DFT (PBEsol) gives trigonal ordered Cd0.125Zn0.875S0.875Se0.125 [P3m1, #156] an atomic volume of 20.2 Å3/atom.